Crystal & Space group & Case & Method & Remark & P$_{min}$ (q = 0), lowest principal value of the elastic dipole tensor P$_{ij}$ (P > 0 for expansion) [eV] & Intermediate principal elastic dipole component, charge 0 (sign convention: positive = expansive) [eV] & Maximum eigenvalue of the elastic dipole tensor P$_{ij}$ for q = 0 (positive = expansive) [eV] \\
\hline
MgO & Fm-3m & B on Mg's site next to Na on Mg's site, in its lowest form at each charge & HSE & not checked against measurements & 2.8 & 5.7 & 11.9 \\